Calculated properties

According to r2SCAN+rVV10, AuVTe4 in P2/m has a formation energy of -0.28 eV/atom.

At the r2SCAN meta-GGA level, Zn₃TeO₆ in R-3, #148 shows a formation energy of -1.44 eV/atom.